DFT results

Task: estimate the r2SCAN result for TlMnRhSe3 (Cmcm, No. 63).
Answer: Vzz at the Tl nucleus -6.78 ×10²¹ V/m², quadrupole asymmetry parameter for thallium 0.75, Vzz at the Mn nucleus -1.88 ×10²¹ V/m², quadrupole asymmetry parameter for manganese 0.63, modulus of the manganese nuclear quadrupole coupling e²Qq/h 15.0 MHz and highest Mn NQR frequency 4.22 MHz

Task: estimate the r2SCAN result for KAcSnO4 (I4mm, No. 107).
Answer: Vzz at the Sn nucleus -8.16 ×10²¹ V/m² and quadrupole asymmetry parameter for tin 0.00

Task: estimate the r2SCAN result for Cs2Pd3ScF12 (R-3m, No. 166).
Answer: Vzz at the Cs nucleus -1.15 ×10²¹ V/m², quadrupole asymmetry parameter for cesium 0.00, modulus of the cesium nuclear quadrupole coupling e²Qq/h 0.095 MHz, highest Cs NQR frequency 0.020 MHz, Vzz at the Sc nucleus 1.11 ×10²¹ V/m² and quadrupole asymmetry parameter for scandium 0.00

Task: estimate the r2SCAN result for ScMg2Co9 (R-3m, No. 166).
Answer: Vzz at the Sc nucleus 3.75 ×10²¹ V/m², quadrupole asymmetry parameter for scandium 0.00, modulus of the scandium nuclear quadrupole coupling e²Qq/h 20.0 MHz, highest Sc NQR frequency 4.28 MHz, Vzz at the Mg nucleus 0.17 ×10²¹ V/m² and quadrupole asymmetry parameter for magnesium 0.00

Task: estimate the r2SCAN+rVV10 result for Cs2UO2Se2 (C2/m, No. 12).
Answer: Vzz at the O nucleus 0.82 ×10²¹ V/m², quadrupole asymmetry parameter for oxygen 0.71, modulus of the oxygen nuclear quadrupole coupling e²Qq/h 0.509 MHz, highest O NQR frequency 0.141 MHz, Vzz at the Se nucleus -11.1 ×10²¹ V/m² and quadrupole asymmetry parameter for selenium 0.08

Task: estimate the r2SCAN result for AgAuAl (I4mm, No. 107).
Answer: Vzz at the Ag nucleus -5.45 ×10²¹ V/m², quadrupole asymmetry parameter for silver 0.00, Vzz at the Al nucleus -0.15 ×10²¹ V/m², quadrupole asymmetry parameter for aluminum 0.00, modulus of the aluminum nuclear quadrupole coupling e²Qq/h 0.515 MHz and highest Al NQR frequency 0.155 MHz

Task: estimate the r2SCAN result for ScTi2Ir9 (P4/mmm, No. 123).
Answer: Vzz at the Sc nucleus 0.40 ×10²¹ V/m², quadrupole asymmetry parameter for scandium 0.00, modulus of the scandium nuclear quadrupole coupling e²Qq/h 2.14 MHz, highest Sc NQR frequency 0.458 MHz, Vzz at the Ti nucleus -0.18 ×10²¹ V/m² and quadrupole asymmetry parameter for titanium 0.00

Task: estimate the r2SCAN+U result for Li2V6O13 (C2/m, No. 12).
Answer: Vzz at the Li nucleus -0.14 ×10²¹ V/m², quadrupole asymmetry parameter for lithium 0.97, modulus of the lithium nuclear quadrupole coupling e²Qq/h 0.134 MHz and highest Li NQR frequency 0.077 MHz

Q: What does r2SCAN give for ZrNiP2 (P4/nmm, No. 129)?
A: The Vzz at the Zr nucleus is -0.73 ×10²¹ V/m², the quadrupole asymmetry parameter for zirconium is 0.00, the modulus of the zirconium nuclear quadrupole coupling e²Qq/h is 3.11 MHz, the highest Zr NQR frequency is 0.934 MHz, the Vzz at the Ni nucleus is 2.78 ×10²¹ V/m² and the quadrupole asymmetry parameter for nickel is 0.00.

Task: estimate the r2SCAN result for SrMg6Zn6 (Immm, No. 71).
Answer: Vzz at the Sr nucleus -0.70 ×10²¹ V/m², quadrupole asymmetry parameter for strontium 0.90, modulus of the strontium nuclear quadrupole coupling e²Qq/h 5.15 MHz and highest Sr NQR frequency 0.799 MHz

Task: estimate the r2SCAN result for VCuAu2 (P4/mmm).
Answer: Vzz at the V nucleus -0.71 ×10²¹ V/m², quadrupole asymmetry parameter for vanadium 0.00, modulus of the vanadium nuclear quadrupole coupling e²Qq/h 0.888 MHz, highest V NQR frequency 0.190 MHz, Vzz at the Cu nucleus 1.20 ×10²¹ V/m² and quadrupole asymmetry parameter for copper 0.00

Q: What does r2SCAN give for Ca3Cu2Ga3 (Cmcm)?
A: The Vzz at the Cu nucleus is 2.75 ×10²¹ V/m², the quadrupole asymmetry parameter for copper is 0.28, the modulus of the copper nuclear quadrupole coupling e²Qq/h is 14.6 MHz and the highest Cu NQR frequency is 7.40 MHz.

Q: What does r2SCAN give for MnIr2Ga8 (C2/m)?
A: The Vzz at the Mn nucleus is 4.84 ×10²¹ V/m², the quadrupole asymmetry parameter for manganese is 0.49, the modulus of the manganese nuclear quadrupole coupling e²Qq/h is 38.6 MHz and the highest Mn NQR frequency is 11.1 MHz.

Q: What does r2SCAN give for Hf3Rh2Cu (P4/mmm, No. 123)?
A: The Vzz at the Rh nucleus is -2.48 ×10²¹ V/m², the quadrupole asymmetry parameter for rhodium is 0.00, the Vzz at the Cu nucleus is 1.77 ×10²¹ V/m², the quadrupole asymmetry parameter for copper is 0.00, the modulus of the copper nuclear quadrupole coupling e²Qq/h is 9.41 MHz and the highest Cu NQR frequency is 4.71 MHz.

Task: estimate the r2SCAN result for Mg2ScCr3Se8 (R-3m, No. 166).
Answer: Vzz at the Mg nucleus -0.078 ×10²¹ V/m², quadrupole asymmetry parameter for magnesium 0.00, modulus of the magnesium nuclear quadrupole coupling e²Qq/h 0.377 MHz, highest Mg NQR frequency 0.113 MHz, Vzz at the Sc nucleus -0.74 ×10²¹ V/m² and quadrupole asymmetry parameter for scandium 0.00

Task: estimate the r2SCAN result for Au4In2AlSn3 (P3m1, No. 156).
Answer: Vzz at the Al nucleus -0.09 ×10²¹ V/m², quadrupole asymmetry parameter for aluminum 0.00, modulus of the aluminum nuclear quadrupole coupling e²Qq/h 0.304 MHz and highest Al NQR frequency 0.091 MHz